| Compound | Theory | Formation energy [eV/atom] |
|---|---|---|
| Rb2Fe(SO4)2·6H2O Tutton salt | r²SCAN+U | -1.45 |